First-principles data

With r2SCAN, we obtain for monoclinic FO3SeYb in No. 14 a number of electrons in occupied 5d states per Yb atom of 1.1, a normalized first moment of the occupied Yb 5d projected density of states about the VBM of -3.84 eV, a number of electrons in occupied 4f states per Yb atom of 13, a normalized first moment of the occupied Yb 4f projected density of states about the VBM of -1.62 eV, a number of electrons in occupied 4p states per Se atom of 2.1 and a normalized first moment of the occupied Se 4p projected density of states about the VBM of -4.84 eV. Calculations on trigonal AcNiO6Tc in No. 149 with r2SCAN+U shifted to the HSE06 gap yield a computed excess of the optical onset over the energy gap of 0.03 eV, a lowest photon energy with direct absorption coefficient α_dir ≥ 10 μm⁻¹ of 2.00 eV, an α at 589 nm (direct transitions only) of 15 per μm and an ideal solar conversion efficiency of a 0.5 micron thick PV cell without phonon-assisted absorption of 31.6 %. Calculations on cubic HgTb in No. 221 with r2SCAN yield a real permittivity ε′ at 633 nm of 2.1 and an imaginary permittivity ε″ at 633 nm of 16. With r2SCAN shifted to the HSE06 gap, we obtain for K2B4O7 in P-1 a lowest photon energy with direct absorption coefficient α_dir ≥ 1 μm⁻¹ of 7.42 eV, a computed excess of the optical onset over the energy gap of 0.77 eV, a lowest photon energy with direct absorption coefficient α_dir ≥ 10 μm⁻¹ of 8.56 eV, an α at 589 nm (direct transitions only) of 0.00 per μm and an ideal solar conversion efficiency of a 0.5 micron thick PV cell without phonon-assisted absorption of 0.0 %.